Calculations on tetragonal Cu8GdYb3 (P-4m2) with PBEsol (remark: doubtful: the reference from which the result counts may be unsound) yield an E_mix (ref. YbCu2 and GdCu2, both Fd-3m) of -3.065 meV atom⁻¹.